## fluorine-functionalized amorphous HfO2 at a coverage of 6.7 F/nm², MoOCl4 adsorbed, 1.19 nm² periodic slab model
r²SCAN+rVV10 results
remark: one patch of a glass that a learned potential made; the slab has a lower form
nearest-neighbour distance from the molecule's Mo to surface F: 2.18 Å
nearest-neighbour distance from the molecule's Cl to surface Hf: 2.76 Å
maximum Mo-Cl bond elongation upon adsorption: 5 %
sum of the Bader net atomic charges over the adsorbed molecule: 0.02 e